Simulation summary

[LDA] monoclinic Sc6C3Se2 (C2/m): V/N = 16.3 Å³/atom
[at 0 K, r2SCAN] orthorhombic copper magnesium indium sulfide (CuMg2InS4) (Pmn21): maximum r_ij^S = 0.59 pm/V, clamped (n³r)_max = 7.6 pm/V, max. n³r^S/ε (ε parallel to the field) = 0.95 pm/V
[r2SCAN+rVV10] MgHgCd2S4 (I-42m): highest principal lattice thermal conductivity (LTC) at room temperature from an r2SCAN phonon BTE calculation = 2.10 W/m-K
[Meep, on r2SCAN] Mo2As3P (Cm), gap: HSE06, wavelength: 365, period: 100, width: 30, height: 200 (remark: a lower bound): extinction ratio of the wire-grid polarizer at 365 nm = 66.5 dB
[r2SCAN+rVV10] MgHg2ZnTe4 (I-4): shear modulus = 15 GPa, elastic modulus = 41 GPa
[r2SCAN+U] CsTlMnCl4 (P4/nmm): largest site-resolved magnetic moment = 4.45 Bohr magnetons, magnetization = 0.00 T, FM stabilisation energy against the most favourable competing order = -28 meV per magnetic atom
[Boltzmann equation in r2SCAN] tetragonal indium bismuth phosphide (In2BiP) (I-42d) (remark: without scattering by electrons): max-to-min anisotropy ratio of the phonon thermal conductivity at room temperature from r²SCAN BTE calculations = 1.21, lattice thermal conductivity along the least conductive direction at room temperature (BTE, r2SCAN) = 5.22 W/m-K, r²SCAN-calculated mean κ_ph at room temperature = 6 W/m-K
[r2SCAN] Nb2MoB2 (P4/mbm), (100) surface: work function = 4.01 eV